Calculated properties

Formula, Case, Method, Remark, Result
C2H2* → 2 CH* on Zn-precovered Rh(111) (15.9 Zn/nm²), 1.01 nm² cell, rev-vdW-DF2, this method missed its lab check on clean surfaces' barriers; the saddle has no imaginary mode on a rigid slab, "ETS − EIS, with the adsorbed reactant as initial state 2.31 eV; reverse barrier referenced to the products adsorbed separately 0.29 eV; apparent activation energy relative to the gas-phase reactant 1.68 eV"
the reaction SiF2I2* → SiF2I* + I* on Si-terminated CoSi2(111), -, r²SCAN+rVV10//rev-vdW-DF2, the same calculation in rev-vdW-DF2 missed its lab check, "ETS − EIS, with the adsorbed reactant as initial state 0.34 eV; apparent activation energy relative to the gas-phase reactant -0.16 eV"
elementary step AlCl3I* + * → AlCl3* + I* on Al3Ta(110) with Al termination, -, optB88-vdW//rev-vdW-DF2, the same calculation in rev-vdW-DF2 missed its lab check, "ETS − EIS, with the adsorbed reactant as initial state 0.59 eV"
MoI3(ads) → MoI2(ads) + I(ads) on the Mo(111) surface, -, optB88-vdW//rev-vdW-DF2, the same calculation in rev-vdW-DF2 missed its lab check, "ETS − EIS, with the adsorbed reactant as initial state 0.32 eV"
the reaction Al(CH3CH(CH2)CH3)(acac)* → Al(acac)* + CH3CH(CH2)CH3* on Al/Rh-terminated RhAl(110), acac: acetylacetonate, rev-vdW-DF2, this method missed its lab check, "ETS − EIS, with the adsorbed reactant as initial state 0.97 eV"
the reaction Al(CH3CH(CH2)CH3)Cl* → Al(CH3CH(CH2)CH3)* + Cl* on Al-terminated RuAl(100), -, RPBE//rev-vdW-DF2, -, "ETS − EIS, with the adsorbed reactant as initial state 0.45 eV"
CH3C(CH3)CH3(ads) → CH3C(CH2)CH3(ads) + H(ads) on the Ru(0001) surface, -, optB88-vdW//rev-vdW-DF2, the same calculation in rev-vdW-DF2 missed its lab check; the saddle is mainly another motion than the bond's breaking, "ETS − EIS, with the adsorbed reactant as initial state 0.41 eV"
(CH3)3CNH_ads → (CH3)3CN_ads + H_ads on silicon-terminated Mo5Si3(110), -, rev-vdW-DF2, this method missed its lab check, "ETS − EIS, with the adsorbed reactant as initial state 1.22 eV"
elementary step SiH3SiH2SiH2* → SiH3SiH2* + SiH2* on Si-terminated RhSi(011) in the MnP structure (b < a < c setting), -, rev-vdW-DF2, this method missed its lab check; the saddle has no imaginary mode on a rigid slab, "ETS − EIS, with the adsorbed reactant as initial state 0.55 eV"
the reaction B2* → 2 B* on Si-terminated NbSi2(10-12), -, optB88-vdW//rev-vdW-DF2, "the same calculation in rev-vdW-DF2 missed its lab check; the surface itself rearranges; a lower path, on which other bonds change too, may exist", "ETS − EIS, with the adsorbed reactant as initial state 0.93 eV"
reaction Ni(EtCp)* → Ni(cyclo[C(CHCH3)CHCHCHCH])* + H* on Ni(111), -, r²SCAN+rVV10//rev-vdW-DF2, the same calculation in rev-vdW-DF2 missed its lab check, "ETS − EIS, with the adsorbed reactant as initial state 0.82 eV"
reaction Ni(cyclo[CCHCHCHCH])(CH2CHCH2)* → Ni(CH2CHCH2)* + cyclo[CCHCHCHCH]* on Ni/Si-terminated NiSi(111), -, r²SCAN+rVV10//rev-vdW-DF2, "the same calculation in rev-vdW-DF2 missed its lab check; the barrier may be far too high, as the path may not begin at the reactant's lowest pose; DFT didn't follow the whole path", "ETS − EIS, with the adsorbed reactant as initial state 0.44 eV"
reaction AlH2(CH3CH(CH3)O)* → AlH(CH3CH(CH3)O)* + H* on Al-terminated γ-TiAl(110), -, optB88-vdW//rev-vdW-DF2, the same calculation in rev-vdW-DF2 missed its lab check; the saddle has no imaginary mode on a rigid slab, "ETS − EIS, with the adsorbed reactant as initial state 0.08 eV; apparent activation energy relative to the gas-phase reactant -2.31 eV"
MoO2(NH3)* dissociation to MoO(NH3)* and O* on the Mo/N termination of β-Mo2N(001), -, optB88-vdW//rev-vdW-DF2, the same calculation in rev-vdW-DF2 missed its lab check, "ETS − EIS, with the adsorbed reactant as initial state 1.43 eV"
reaction SiI* → I* + Si* on Si-terminated TiSi(210) (axes b < c < a), -, rev-vdW-DF2, this method missed its lab check, "ETS − EIS, with the adsorbed reactant as initial state 0.15 eV"
CHNH2(a) → NH2(a) + CH(a) on the platinum (111) surface, -, r²SCAN+rVV10//rev-vdW-DF2, the same calculation in rev-vdW-DF2 missed its lab check, "ETS − EIS, with the adsorbed reactant as initial state 1.34 eV"
N2H4(ads) → NH2NH(ads) + H(ads) on the Ir(211) surface, -, r²SCAN+rVV10//rev-vdW-DF2, the same calculation in rev-vdW-DF2 missed its lab check, "ETS − EIS, with the adsorbed reactant as initial state 0.70 eV; apparent activation energy relative to the gas-phase reactant -1.64 eV"
the reaction Si2Cl6* → 2 SiCl3* on Co/Si-terminated CoSi(100), -, r²SCAN+rVV10//rev-vdW-DF2, the same calculation in rev-vdW-DF2 missed its lab check; the slab's lower magnetic state isn't used, "ETS − EIS, with the adsorbed reactant as initial state 0.35 eV; apparent activation energy relative to the gas-phase reactant -1.51 eV"
the reaction CHNH2* → CNH2* + H* on Sc/Si-terminated ScSi(010) (axes c < a < b), -, rev-vdW-DF2, this method missed its lab check; the program warned about an electronic state, "ETS − EIS, with the adsorbed reactant as initial state 0.91 eV"
bond scission in adsorbed SiHCl3 yielding SiCl3* + H* on the Si/Ti-terminated (131) plane of the C54 polymorph of TiSi2 (Miller indices for a < b < c), -, optB88-vdW//rev-vdW-DF2, the same calculation in rev-vdW-DF2 missed its lab check; further bonds break past the saddle, "ETS − EIS, with the adsorbed reactant as initial state 0.17 eV; apparent activation energy relative to the gas-phase reactant -0.86 eV"
"CHCHCHCCH* → CHCHCCH* + CH* step on the Si-terminated IrSi(011) surface, indexed with b < a < c", -, RPBE//rev-vdW-DF2, -, "ETS − EIS, with the adsorbed reactant as initial state 1.53 eV"
the reaction Al(CH3)I* → AlI* + CH3* on Al/Sc-terminated Al3Sc(111), -, r²SCAN+rVV10//rev-vdW-DF2, the same calculation in rev-vdW-DF2 missed its lab check, "ETS − EIS, with the adsorbed reactant as initial state 1.18 eV"
the reaction CHNH* → CNH* + H* on Cu(111), -, optB88-vdW//rev-vdW-DF2, the same calculation in rev-vdW-DF2 missed its lab check, "ETS − EIS, with the adsorbed reactant as initial state 1.01 eV"
SiHOC(CH3)(CHC(CH3)(O))* → acac* + SiH* on Co(0001), acac: acetylacetonate, r²SCAN+rVV10//rev-vdW-DF2, the same calculation in rev-vdW-DF2 missed its lab check, "ETS − EIS, with the adsorbed reactant as initial state 0.93 eV"
the reaction Mo(PF3)4* → Mo(PF3)3* + PF3* on Si-terminated Mo3Si(110), -, rev-vdW-DF2, this method missed its lab check, "ETS − EIS, with the adsorbed reactant as initial state 0.91 eV"
reaction Ti(CH3C(CH3)O)* → Ti* + CH3C(CH3)O* on N/Ti-terminated TiN(100), -, RPBE//rev-vdW-DF2, -, "ETS − EIS, with the adsorbed reactant as initial state 1.91 eV"